We ran WC on Sr2HfRuO6 (P4/mmm) and found that its DOS near EF (about ±0.2 eV) is 0.284 states/eV per atom, its DOS spin polarization near EF is -38.34 % and its maximum atom-resolved spin moment is 1.285 μ_B.